Calculated properties

With r2SCAN on HSE06 geometries, we obtain for the V_{O}–Si_{Hf} pair in orthorhombic hafnium oxide (HfO2) [Pca2_1] (charge -1, spin 1/2, on the O site with 3 Hf at a mean 2.10 Å, about C1 symmetry, nucleus: Hf with 6 O at 2.00 to 2.29 Å, 3.28 Å from the atom with the most spin) (remark: the electron may be partly the host's own; the isotropic part lacks core polarization) an isotropic hyperfine coupling constant of ¹⁷⁷Hf of 37.3 MHz and a dipolar ¹⁷⁷Hf hyperfine coupling constant T (A∥ = a_iso + 2T) of 3.37 MHz.

Calculations on the metal atom (of those within 4 Å) whose 1s level changes most at an O vacancy (charge +2) in amorphous phase of In-Ga-Zn-O with 1:2:1 cation stoichiometry with r2SCAN ΔSCF (remark: not checked against measurements; a learned potential made the glass; without the cell's charged background, about 0.2 eV higher per unit of positive charge; some sites aren't minima in HSE06; some sites include a lasting rearrangement of the glass) yield a minimum In 3d core-level binding-energy shift over 6 In sites (relative to the In mean in the defect-free film) of -0.14 eV and an Eb(In 3d, highest of 6 In sites) − Eb(In 3d, defect-free film mean) of 1.07 eV.

Calculations on the Sr_{Zr}–Nb_{Zr} pair in monoclinic zirconia [P2_1/c] (charge -2, spin 1/2, about C1 symmetry, nucleus: Zr with 7 O at 2.06 to 2.27 Å, 3.41 Å from the atom with the most spin) with r2SCAN on HSE06 geometries (remark: not checked against measurements) yield a CQ(⁹¹Zr) of -23.0 MHz.

Calculations on Si substituting for Ni at the coincidence interface of Si-terminated NiSi2(111) with O-terminated α-quartz SiO2(0001) (substituting on the most compressed Ni site, one antisite atom per 0.88 nm², matched at 7:4 surface cells, rotated by 19.1°, SiO2 strained by 2.4% and 2.4%) with r²SCAN (remark: not checked against measurements; an idealized interface, with no sites tried inside the SiO2; the partner has distorted) yield a segregation energy E_seg (zero: solute substituting in bulk NiSi2, negative: bound) of 0.07 eV.

With HSE, we obtain for F on O's site next to Si on Ge's site in alpha-quartz GeO2 [P3121] (charge 0, spin 1/2, about C1 symmetry, nucleus: O with 2 Ge at 1.74 to 1.75 Å, 3.37 Å from the atom with the most spin) (remark: this charge is never the stable one) an isotropic ¹⁷O HFCC of -8.47 MHz, a ¹⁷O dipolar hyperfine coupling T (A∥ = a_iso + 2T) of -0.67 MHz, a ¹⁷O quadrupole coupling constant of -7.68 MHz, a nuclear quadrupole coupling asymmetry η of 0.60, a N↑ − N↓ in the atom's Voronoi cell of 0.010 electrons and a s contribution to the site's PAW-sphere spin magnetisation of 0.001 electrons.

With ωB97M-V/SMD//B3LYP-D4, we obtain for Si–N bond scission by aqueous HF/H3PO4 in the SiN_x model cluster Si(NH2)2(OH)-NH2 (3 further explicit waters, etchant at 1 mol/L, its parts already together, associative path) (remark: this method missed its lab check; in ωB97M-V/SMD it lies below a neighboring minimum, so is no barrier from that side) a TS2 free energy vs. free reactants (2 H transfers, 25 °C) of -35.0 kJ/mol, a free energy of the H-transfer transition state TS3 relative to the isolated reactants at 25 °C of -75.2 kJ/mol and a TS5 Gibbs energy minus the sum of the isolated reactant Gibbs energies (2 H transfers, T = 25 °C) of -98.4 kJ/mol.

Calculations on the etch step (*O)2SiF2 + CF3(g) → (*O)SiF2• + *OCF3 (CF3• breaking the Si-O back bond, from the O side; once the site has reacted with 1 HF) on amorphous SiO2 with 4.1 F per nm² (at a site where one Si atom starts bonded to F at 1.56, F at 1.57, O at 1.60, O at 1.60 Å, 1.45 nm² cell) with ωB97M-V//r2SCAN+rVV10 (remark: r2SCAN+rVV10 missed its lab check on barriers; one patch of a glass that a learned potential made; one site of one small amorphous model; semilocal DFT tends to lower or remove radicals' barriers; the surface is metastable, as it has a lower form) yield an intrinsic activation energy (relative to the adsorbed reactant) of 3.69 eV, an activation barrier in the reverse direction of 2.41 eV and an Ea,overall (largest rise from any state to a later one) of 3.69 eV.

With LAK with a full core hole on r2SCAN geometries, we obtain for an O atom (neighbours Ga at 1.84 Å (which has 4 O), In at 2.12 Å (4 O), In at 2.16 Å (5 O)) in a-InGaZnO4 (cooling rate 270 K/ps) (defect-free, quenched sample 7, 1 eV broadening, energy scale calibrated to ZnO's measured peak) (remark: not checked against measurements; a learned potential made the glass) an O K-edge absorption intensity at the top of peak 1 of 5 (as a cross section) of 1.07 Mb, an absolute height of the 2nd of 5 peaks in the oxygen K-edge absorption spectrum of 0.82 Mb, a σ_abs at the 3rd of 5 O K-edge peaks of 0.81 Mb, a peak absorption cross section σ_peak at the oxygen K edge (4th peak out of 5) of 0.45 Mb and a peak absorption cross section σ_peak at the oxygen K edge (5th peak out of 5) of 0.40 Mb.

Calculations on layered hexagonal phase of ZnO with aluminum on 4.17% of the cation sites and a compensating cation-vacancy concentration of 2.08% of those sites, constrained to stay flat (stress-free, one quasi-random Zn45Al2O48 cell) with LDA yield a unit-cell dimension a of 3.363 Å and a c-axis lattice parameter of 4.404 Å.

With r2SCAN+rVV10, we obtain for the reaction Ge-S + NH3 → Ge-NH2 + H-S of one molecule with one Ge-S bond in amorphous GeS2 (at one 2.23 Å bond picked as typical, with the attacked Ge bonded to 4 S, and the leaving S to 2 Ge at an angle of 109° to the bond, in the product) (remark: a learned potential made the glass; other bonds change too) a Ge–S distance (attacked atom to leaving atom) of 3.60 Å, an interatomic distance from the attacked Ge center to the N of the reacting molecule of 1.93 Å, a distance between the N of the molecule and the transferred H of 3.78 Å and a distance between the leaving S and the transferred H of 1.35 Å.

Calculations on the formation of CuH(GeH3)Cl from CuCl and GeH4 by gas-phase oxidative addition with PW6B95-D3(BJ)//ωB97X-D3(BJ) (remark: the same calculation in ωB97M-V missed its lab check on transition metals' reaction enthalpies; a species has a lower, rearranged form; a species is a high-lying triplet, not what would really form) yield an enthalpy change of the reaction at 298 K of 170.2 kJ/mol.

With r²SCAN, we obtain for Mg segregated at the Σ3 (112)[1-10] symmetric tilt grain boundary in fcc Ir (one solute atom per 0.72 nm²) (remark: this method missed its lab check) an E_seg at the most favorable segregation site, relative to a substitutional site in bulk Ir (negative if bound) of -0.09 eV.

With r²SCAN, we obtain for the antipolar Pbca phase of HfO2 with Lu substituted on 6.25% of the cation sites and 1.56% of the O sites vacant for charge compensation (clamped to the polar phase's (001) plane at -2% biaxial strain, in its own lowest orientation, one quasi-random Hf30Lu2O63 cell) (remark: not checked against measurements) a computed VBM–CBM gap (counting any defect levels) of 4.0 eV.

With HSE, we obtain for V_{Te} in cubic zinc telluride (net spin 1 μB at charge +1 and 0 μB at charge 0) (remark: one charge is never the lowest (negative U); such values missed their lab check) a structural relaxation energy of the q = 0 state from the atomic positions of the q = +1 state of 1.30 eV.

Calculations on the hydrogen-transfer step HCOOH* + Me-amd* → HCOO* + HMe-amd* over Co(0001) (HMe-amd: N,N'-dimethylacetamidine, Me-amd: N,N'-dimethylacetamidinate) with optB88-vdW//rev-vdW-DF2 (remark: not checked against measurements) yield an energy change of the surface reaction, each species adsorbed on its own of -0.44 eV.

Calculations on γ-polytype InSe (R3m) where Cd occupies 6.25% of the In sites, dopant density 1.1 × 10²¹ cm⁻³ (bulk layered crystal, periodic array of neutral dopants, site beside 3 Se and 1 In (in its layer's lower half, along z), at the undoped r2SCAN+rVV10 lattice, site symmetry 3m, no spin-orbit coupling) with TASK on r2SCAN+rVV10 geometries (remark: not checked against measurements; another form is close in energy, and other methods may prefer it) yield a distance of EF below the VB edge of 0.357 eV and a CBM position above EF of 1.750 eV.

With ωB97M-V//ωB97X-D3(BJ), we obtain for the gas-phase dissociation Zr(OMe)4(NHMe2)⁺ (in loosely held pieces) → Zr(OMe)3(NHMe2) + OCH3⁺ (rearranged) (remark: not checked against measurements; DFT may falsely share the charge between the ion's pieces) a reaction energy for dissociation at 0 K of 4.23 eV.

Calculations on an O atom (bonded to 1 Ga and 2 Zn; 3.39 Å from the defect) at an O vacancy holding one H (charge -1; as H on metal; the missing O was bonded to 2 Ga and 1 Zn; nearest metals Ga at 1.4 Å, Ga at 1.6 Å, Zn at 1.7 Å, Zn at 3.2 Å and Zn at 3.3 Å) in a-GaZnO (Ga:Zn = 1:5) with LAK on r2SCAN geometries (remark: such values missed their lab check; a learned potential made the glass; it may ionize in a larger cell; metals trap two of the electrons, and in HSE06 such forms are almost never as stable as charge +1) yield a ¹⁷O quadrupole coupling constant (C_Q) of 3.31 MHz.

With DD-PBE0 on HSE06 geometries, we obtain for Mn_{Hf} in HZO (HfZrO4) [Pc] (polar orthorhombic phase, Hf and Zr in alternate (001) planes, charge 0, spin 3/2, about C1 symmetry, nucleus: O with 1 Mn at 1.85 Å and 2 Zr at 2.06 to 2.23 Å, 1.85 Å from the atom with the most spin) an isotropic ¹⁷O HFCC of -1.02 MHz, a ¹⁷O dipolar hyperfine coupling T (A∥ = a_iso + 2T) of 4.80 MHz, a ¹⁷O quadrupole coupling constant of -5.28 MHz and a N↑ − N↓ in the atom's Voronoi cell of 0.001 electrons.

Calculations on an ordered monolayer of the phosphonic acid C6H7O3P (R-PO(OH)2 → RPO3* + H2, R = phenyl) on clean tantalum (110) surface with BEEF-vdW on rev-vdW-DF2 geometries (remark: not checked against measurements; a small difference, which magnifies errors) yield a reaction energy per additional molecule as coverage goes from 3.72 to 4.35 nm⁻² (negative if favourable) of -3.3 eV and a reaction energy per additional molecule as coverage goes from 4.35 to 5.21 nm⁻² (negative if favourable) of 0.1 eV.

With HSE, we obtain for the Zn_{Al}–Hf_{Al} pair in α-alumina (in its lowest form at each charge) (remark: not checked against measurements) a lowest principal elastic dipole moment at charge 0 (positive sign: defect expands the lattice) of 21.3 eV, a P2 (q = 0), elastic dipole tensor eigenvalue with P1 ≤ P2 ≤ P3 (positive for expansion) of 27.3 eV and a largest eigenvalue of the defect force-dipole tensor at charge 0 (positive when the defect expands the lattice) of 27.3 eV.

With HSE06 ΔSCF on r2SCAN+rVV10 geometries, we obtain for a surface Zn atom (bonded to 4 O, and to O of the adsorbate; 1.1 Å below the adsorbate-free surface's top heavy atom) beside the adsorbed product of the step OH* + H2O2 → OOH* + H2O on hydroxylated wurtzite ZnO(0001) surface with 5.6 OH per nm² in bridge sites (coverage 0.92 per nm²) (remark: the slab has an unscreened polarization field; the slab's own field lowers the top's lines by roughly 0.2 eV against the substrate's; the product may have lower forms) a Zn 2p3/2 CLS relative to the substrate component of 0.36 eV.

Calculations on a Ga atom (in C2H6Ga; bonded to 2 C, and to 2 O of the surface) of the adsorbed product of the step O-H* + GaMe3 → O-GaMe2* + CH4 on dimerized Si(100) (2×1) fully covered by OH/H pairs, one per dimer, with the OH groups in line along one side of the row (coverage 0.85 per nm²) with r2SCAN+rVV10 (remark: the surface is metastable, as it has a lower form; the product may have lower forms) yield a minimum Ga–C bond length of 1.94 Å, a largest bond length d(Ga–C) of 1.95 Å, a shortest Ga–O bond length to the surface of 1.86 Å, a largest Ga(adsorbate)–O(surface) bond distance of 2.25 Å and a height relative to the topmost heavy atom of the surface before adsorption of 1.2 Å.

Calculations on a Ga atom (neighbours O at 1.86, 1.87, 1.93, 1.95 and 2.17 Å; nearest metal Ga at 2.86 Å; 4.17 Å from the defect) at an O vacancy with one H 2.1 Å away (charge 0; as H on metal; the missing O was bonded to 3 Ga; the metals nearest to the vacant site are Ga at 1.7 Å, Ga at 2.2 Å, Ga at 2.4 Å, Ga at 3.2 Å and Ga at 3.4 Å) in a-InGaO (In:Ga = 1:5) with HSE06 on r2SCAN geometries (remark: a learned potential made the glass; this form is never the stable one in HSE06) yield an atomic s spin population ρs in the PAW sphere of 0.002 electrons, a spin-up minus spin-down p occupancy of the atom's PAW sphere of 0.001 electrons and a d-orbital spin population in the atom's PAW sphere of 0.001 electrons.

Calculations on thermal ALD of RuAl on Al-terminated RuAl(100) from Ru(C6H6)(chd), then Al(CH3CH(CH2)CH3)3 (doses: 10 Pa for 2 s then 100 Pa for 10 s, with 5 s purges, chd: 1,3-cyclohexadiene) with a mean-field microkinetic model on rev-vdW-DF2 (worse than guessing on published processes) (remark: this model missed its lab check; growth from the precursor alone may be false; the model has no sink for the precursor's carbon, so any that stays limits growth; the cycles deposit an excess of the co-reactant's metal, off the film's composition; the co-reactant alone keeps depositing its own metal) yield a net Ru loading per cycle at T = 400 °C of 0.62 atoms/nm².

Calculations on interstitial B at the coincidence interface of Si-terminated CoSi2(111) with bcc Ta(110) (one solute atom per 1.22 nm², matched at 5:8 surface cells, rotated by 24.7°, Ta strained by 0.5% and -1.5%) with RPBE (remark: the same calculation in r2SCAN missed its lab check; an idealized interface, with no sites tried inside the Ta; it's nearly two separate defects in one place; on the faces it's nearly two separate defects; the conductor would break within itself first) yield a Rice-Wang change in cleavage work per impurity atom (negative when embrittling), impurity left on the CoSi2 side of the cleaved interface of 0.10 eV.

Calculations on the SiH3N(CH3)2 adsorbate on a tetragonal WSi2(112) slab with Si termination and a pre-existing O adlayer of 12.9 atoms nm⁻² (1.24 nm² cell) with rev-vdW-DF2 (remark: this method missed its lab check on clean surfaces; the surface itself rearranges; may include a further rebuilding of the surface) yield a binding energy to the surface (negative if bound) of -1.48 eV and a change in adsorption energy relative to the clean surface (positive = weaker binding) of -0.16 eV.

With PBEsol on rescaled r2SCAN geometries (VASP), we obtain for interstitial sodium at an intrinsic stacking fault on the (111) plane of cubic carbon (C) [Fd-3m] (charge +1) (remark: not checked against measurements) a minimum segregation energy over the fault sites (E_seg < 0 when bound) of -3.046 eV.

With r2SCAN with semicore states, we obtain for a Ga atom (bonded to 4 O at 1.80 to 1.90 Å) (the higher in coupling of 2 such) in a-GaZnO (Ga:Zn = 1:1) (defect-free, quenched sample 4) (remark: such values missed their lab check; a learned potential made the glass; the sign means little, as η is near 1) a ⁷¹Ga C_Q of 15.0 MHz.

With r2SCAN+rVV10, we obtain for a self-supporting (101)-cut sheet of tetragonal anatase (I41/amd) TiO2 made up of 6 layers of cations (2×1 cell, bare, doped with 2 Lu for Ti and 1 O vacancy per 39 Å² cell, dopants in the outermost cation layer) (remark: not checked against measurements) a dopant-induced mean bond-vector change of cation layer 1 (layers counted from the face near the dopants) of 0.82 Å, a dopant-induced mean bond-vector change of cation layer 2 (layers counted from the face near the dopants) of 0.16 Å, a dopant-induced mean bond-vector change of cation layer 3 (layers counted from the face near the dopants) of 0.06 Å, a dopant-induced mean bond-vector change of cation layer 4 (layers counted from the face near the dopants) of 0.03 Å, a dopant-induced mean bond-vector change of cation layer 5 (layers counted from the face near the dopants) of 0.01 Å and a dopant-induced mean bond-vector change of cation layer 6 (layers counted from the face near the dopants) of 0.01 Å.

With RPBE//rev-vdW-DF2, we obtain for Ni(CH2CHCH2)Cp adsorbed on Si-terminated NiSi2(111) precovered with 5.2 CH2CHCH2 per nm² (1.15 nm² cell) (remark: the same calculation in rev-vdW-DF2 missed its lab check on clean surfaces; the search may have missed a lower arrangement of the layer; it binds differently on the clean surface) a change in adsorption energy relative to the clean surface (positive = weaker binding) of 0.90 eV.

Calculations on the reaction Si-O + NH3 → Si-NH2 + H-O of one molecule with one Si-O bond in non-crystalline ZrSiO4 (at one 1.68 Å bond picked for a low product, with the attacked Si bonded to 4 O, and the leaving O to 1 Si and 2 Zr at angles of 101° and 129° to the bond) with PBE0-D3(BJ) on r2SCAN+rVV10 geometries (remark: barely checked against measurements; a learned potential made the glass; other bonds change too; probably about 0.2 eV too low, to judge by coupled cluster on molecules; the search is unsure in glasses with a metal) yield an energy of the transition state with respect to the separated reactants (free molecule and glass) of 1.49 eV.